Al(CH3CH(CH2)CH3)2(dmap) adsorbed on Al-terminated NiAl(100), dmap: 1-dimethylamino-2-propoxide by optB88-vdW//rev-vdW-DF2 (remark: the same calculation in rev-vdW-DF2 missed its lab check on binding energies) → harmonic free energy of adsorption at 10 Pa (200 °C) -1.29 eV, harmonic free energy of adsorption at 10 Pa (300 °C) -0.97 eV, harmonic free energy of adsorption at 10 Pa (400 °C) -0.65 eV
AlH2(N(CH3)2) adsorbed on Al/Cu-terminated θ-CuAl2(101) by optB88-vdW//rev-vdW-DF2 (remark: the same calculation in rev-vdW-DF2 missed its lab check on binding energies) → harmonic free energy of adsorption at 10 Pa (200 °C) -0.63 eV, harmonic free energy of adsorption at 10 Pa (300 °C) -0.36 eV, harmonic free energy of adsorption at 10 Pa (400 °C) -0.09 eV
N(CH₃)₃ on Al-terminated Ni₂Al₃(10-11) by optB88-vdW//rev-vdW-DF2 (remark: the same calculation in rev-vdW-DF2 missed its lab check on binding energies) → harmonic free energy of adsorption at 10 Pa (200 °C) 0.15 eV, harmonic free energy of adsorption at 10 Pa (300 °C) 0.40 eV, harmonic free energy of adsorption at 10 Pa (400 °C) 0.65 eV